Simulation summary

[r²SCAN] Ge, (Ga_{Ge}–N_{Ge}) defect complex, 0 charge state, lattice parameters fixed at experimental values (remark: such values missed their lab check; one k-point can split like atoms by about 0.3 eV): mean initial-state Ge 2p binding energy shift of 3 atoms at 2.6 Å from the defect centre, relative to the pristine crystal = 0.81 eV, mean initial-state Ge 2p binding energy shift of 3 atoms at 3.1 Å from the defect centre, relative to the pristine crystal = -0.29 eV, mean initial-state Ge 2p binding energy shift of 5 atoms at 4.0 Å from the defect centre, relative to the pristine crystal = 0.10 eV, mean initial-state Ge 2p binding energy shift of 2 atoms at 4.3 Å from the defect centre, relative to the pristine crystal = -0.14 eV, mean initial-state Ge 2p binding energy shift of 3 atoms at 4.8 Å from the defect centre, relative to the pristine crystal = 0.09 eV